compound; space group; system; theory; remark; result
PrGaO3; R-3c; -; GGA-PBEsol; -; E_form -2.69 eV/atom
PKU-5 (Al4B6O15); -; -; DD-r²SCANH; -; calculated E_gap 10.14 eV
YBi2O4F; P4/mmm; -; HSE06+D3; -; "calculated minimum vertical gap between the valence and conduction bands 2.57 eV; density 8.21 g/cm³"
SmNi4Sb; Cmmm; -; r²SCAN; "4f moments left out; the magnetic order is undecided"; magnetic moment 0.08 μ_B/atom
CsCu4Sb2; P6_3/mmc; -; r²SCAN+rVV10; -; "density 6.82 g/cm³; E_hull (compound itself excluded from the hull) 32 meV atom⁻¹; atomisation energy per atom 3.43 eV/atom; electronic density of states at the Fermi level N(EF) 0.25 per eV per atom"
Ag2ZrCl6; P-31m; -; r²SCAN+rVV10; -; E_form -1.50 eV/atom
Li2SrTiS4; I-42m; -; r²SCAN; -; E_form -1.74 eV/atom
LaIn2; Imma; -; r²SCAN; -; "maximum local moment m_max 0.16 Bohr magnetons; saturation magnetization 0.05 T; spin polarization ratio at the Fermi energy (absolute value) 4 %; min(E_non-FM) − EFM 17 meV per magnetic atom"
MoSe2, doped with 10^19.7 cm⁻³ Nb, grown at 1100 °C with anion share 0.7; -; -; our DFT code (r²SCAN); an upper limit; decimal logarithm of the compensation charge density in cm⁻³ 12
UCoSb2; I4/mmm; -; r²SCAN; -; "maximum local moment m_max 2.41 Bohr magnetons; saturation magnetization 0.00 T; spin polarization ratio at the Fermi energy (absolute value) 0.0 %; min(E_non-FM) − EFM -79 meV per magnetic atom"
(0 0 1) KNi2Si2 surface; I4/mmm; no spin; GGA-PBE; -; γ_surf 0.38 J/m²
Al38Ga8In2N48 doped with tin and strained to +0.6%; -; -; VASP (PBEsol, Makov-Payne); -; "(+/−) transition level depth 0.0164 eV; effective correlation energy U_eff 0.0635 eV; energy for optical ionization 1.14 eV"
(21-31) Hf3Nb2Ga3 surface; P6_3/mcm; -; r²SCAN; -; workfunction 4.13 eV
(1 1 4) Pd6P surface; I4/mmm; -; r²SCAN; -; γ_surf 1.42 J/m²
co-doped SiGe alloy (Ge fraction: 10%, Ga doping: 10^20.35/cm³, Sn doping: 10^20/cm³, growth conditions: 900 °C and 10^0 bar hydrogen); -; -; HSE (25% exact exchange in Si, 33% in Ge); -; EA − EV 0.0472 eV
NaLiMoO4; P31c; -; r²SCAN; -; volume per atom 13.7 A^3/atom